Calculated properties

encounter complex in the gas-phase protolytic reaction of GaF3 with H2O2 yielding Ga(OOH)F2 and HF, multiplicity: singlet
functional: ωB97X-D3(BJ)
S − S(separated reactants) at 298 K and 1 bar: -146.9 J/(mol K)
Hirshfeld partial charge summed over the first reactant's atoms: -0.21 e

product complex for the gas-phase ligand-exchange reaction TiHF3 + AlH3 → TiH2F2 + AlH2F, multiplicity: singlet
functional: ωB97X-D3(BJ)
S − S(separated reactants) at 298 K and 1 bar: -144.2 J/(mol K)
length of the additional F-Al bond between the two reactants: 1.82 angstrom
F-Al MBO (additional reactant–reactant bond): 0.58
Hirshfeld partial charge summed over the first reactant's atoms: -0.07 e

product complex of the gas-phase ligand exchange Sc(MeCp)3 + AlCl3 → Sc(MeCp)2Cl + Al(MeCp)Cl2, multiplicity: singlet
functional: ωB97X-D3(BJ)
S − S(separated reactants) at 298 K and 1 bar: -189.1 J/(mol K)
length of the additional Sc-Cl bond between the two reactants: 2.57 angstrom
Sc-Cl MBO (additional reactant–reactant bond): 0.54
Hirshfeld partial charge summed over the first reactant's atoms: 0.12 e

product complex for the gas-phase ligand-exchange reaction SiF3CH2CH3 + Zn(C2H5)2 → SiF2(CH2CH3)2 + Zn(C2H5)F, multiplicity: singlet
functional: ωB97X-D3(BJ)
S − S(separated reactants) at 298 K and 1 bar: -166.0 J/(mol K)
Hirshfeld partial charge summed over the first reactant's atoms: -0.29 e